DFT results

DFT (LDA) gives LaNiON in Pmmm, #47 (remark: doubtful: it includes the strain energy of another functional's geometry) an energy relative to the composition-weighted average of LaNiO2 and LaNiN2 in their P4/mmm forms of -43.40 meV/atom.